First-principles data

Q: What does PBE0@PBE give for hexagonal Rb3Sb [P63/mmc] (-4.5% uniaxial strain along [1-100], other dimensions held) (remark: doubtful: the step to a band edge, which was taken from another method's bands, may not hold here)?
A: The theoretical lowest direct band-gap energy E_dir is 1.506 eV.
Measurements on Rb3Sb (cubic, Li3Bi type, Fm-3m) find a band gap of 1.0 eV (p-type).

Task: estimate the PBE result for an isolated sheet of ordered TiS0.5Se1.5 (uniaxial strain of +1.5% in the sheet plane, transverse to the shortest primitive vector, no Poisson relaxation) (remark: doubtful).
Answer: near-Fermi-level density of states (DOS, window half-width ≈ 0.2 eV) 0.225 states/eV per atom

Q: What does PBE+D3(BJ) give for Zn2Ga2S5 [P-3m1]?
A: The heat of formation is -0.6 eV atom⁻¹.

Q: What does LDA give for monoclinic ScIn2GaN4 [Cm] (biaxial ε∥ = -1%, (001) plane)?
A: The theoretical band gap is 1.1 eV.

Task: estimate the RPBE result for YNi5 [P6/mmm].
Answer: net magnetization 0.3 Bohr magnetons per atom

Q: What does PBEsol give for anti-CdI2-type tantalum hemicarbide (biaxial ε∥ = +1%, (0001) plane)?
A: The near-Fermi-level density of states (DOS, window half-width ≈ 0.2 eV) is 0.243 states/eV per atom, the elastic strain energy is 4.450 meV/atom and the mean biaxial stress (tension positive) is 5.587 GPa.

Task: estimate the HSE06@PBE result for rock-salt LiBr [Fm-3m].
Answer: theoretical lowest direct band-gap energy E_dir 6.166 eV
Experimentally, it has a band gap of 7.95 eV (NaCl structure).

Q: What does PBE give for WC-type niobium nitride (under uniaxial strain of +0.5% in the [0001] direction)?
A: The lowest q = 0 optical phonon frequency ν_opt (minus sign if imaginary) is 506.3 cm⁻¹.

Q: What does GLLB-SC give for triclinic RbAgIn2Br8 [P-1] (remark: doubtful)?
A: The direction-averaged hole mass mh (harmonic mean) is 1.670 m_0.

Task: estimate the PBEsol result for BiMn2SbO6 [R3] (spins alternating (0001) planes).
Answer: average volume per atom 12 Å3/atom

Task: estimate the PBE+D3 result for indium antimonide (+2% axial strain along [110] at fixed cross-section).
Answer: elastic strain energy 3.089 meV/atom and axial stress under uniaxial loading (tensile positive) 1.366 GPa

Task: estimate the GW (G0W0@PBE) result for hexagonal chromium disilicide.
Answer: theoretical lowest direct band-gap energy E_dir 0.700 eV
Measurements on it find a smallest direct gap of 0.67 eV (optical absorption).

Task: estimate the PBE result for hexagonal Zr2Fe3Ge [P63/mmc] (under uniaxial strain of +3% in the [0001] direction).
Answer: theoretical band gap 0.0 eV

Q: What does PBE give for trigonal Ba2SrHf3O9 [P-3m1] (remark: doubtful)?
A: The heat of formation is -3.4 eV atom⁻¹.

Q: What does PBE give for hexagonal LaFe3Si2 [P6/mmm] (ferromagnetic order)?
A: The average volume per atom is 15 Å3/atom.

Task: estimate the HSE06 result for tetragonal ordered InP0.5As0.5 [P-4m2].
Answer: theoretical band gap 0.9 eV

Q: What does PBEsol give for rhombohedral Sr2BiTaO6 [R-3]?
A: The average volume per atom is 15 Å3/atom.

Q: What does LDA give for tetragonal WGeSi [I4mm]?
A: The near-Fermi-level density of states (DOS, window half-width ≈ 0.2 eV) is 0.191 states/eV per atom and the average Fermi velocity is 4.661 10⁵ m/s.

Q: What does PET-OMAD-S (machine-learned potential) give for an isolated sheet of Sb4SSe2Te3?
A: The mean in-plane stiffness (2D Young's modulus) is 45.66 N/m.

Task: estimate the LDA result for monoclinic Bi2SbGaTe6 [Cm] (biaxial ε∥ = +1.5%, (100) plane) (remark: doubtful).
Answer: near-Fermi-level density of states (DOS, window half-width ≈ 0.2 eV) 0.152 states/eV per atom

Q: What does PW91 give for an isolated sheet of CuSnO2 (+0.75% in-plane biaxial strain) (remark: doubtful)?
A: The near-Fermi-level density of states (DOS, window half-width ≈ 0.2 eV) is 0.240 states/eV per atom.

Task: estimate the r2SCAN result for orthorhombic Ca3SiSe [Imma] (biaxial ε∥ = -1%, (001) plane).
Answer: direction-averaged hole mass mh (harmonic mean) 0.672 m_0, elastic strain energy 0.861 meV/atom and mean biaxial stress (tension positive) -0.453 GPa

Q: What does PBEsol give for pyrochlore Lu2Zr2O7 [Fd-3m]?
A: The bulk modulus K is 182 GPa.

Q: What does PBE give for calcite calcium carbonate [R-3c]?
A: The theoretical lowest direct band-gap energy E_dir is 5.104 eV.